Calculated properties

According to r2SCAN+rVV10, ZrGeF6 in P2/c has an electrons per atom (filled shells, Zr 4d) of 1.5, a band centre from the valence band top (filled shells, Zr 4d) of -4.88 eV, an electrons per atom (filled shells, Ge 4s) of 1.7, a band centre from the valence band top (filled shells, Ge 4s) of -3.29 eV, an electrons per atom (filled shells, Ge 4p) of 0.9 and a band centre from the valence band top (filled shells, Ge 4p) of -3.68 eV.